Calculated properties

We ran PBEsol on the band of the bend of SiH bonded to three Si (2 modes per cell) at the reacting site after the step PH3(g) → PH2* + H* (at two neighbouring top atoms (bare Si and bare Si)) on otherwise H-covered Si(111) (1.2 nm² cell) (remark: not checked against measurements; the product may have lower forms) and found that its infrared intensity (per cell, field normal to the surface) is 0.0 km/mol.
When the band of the bend of OH bonded to Hf and Si (the lower in wavenumber of 2 such; one mode per cell) at the reacting site before the step Hf-O-H* + ZrCl4 → Hf-O-ZrCl3* + HCl (earlier: HfCl4 binds at O-H and loses Cl as HCl, then H2O replaces the grafted group's Cl with OH, releasing HCl (three times)) on α-cristobalite SiO2(101) surface with 4.9 single silanol groups per nm² (cell area 1.6 nm²) is calculated with rev-vdW-DF2 (remark: not checked against measurements; less sure, as it couples to atoms that were held), the infrared intensity (per cell, field normal to the surface) is 22 km/mol.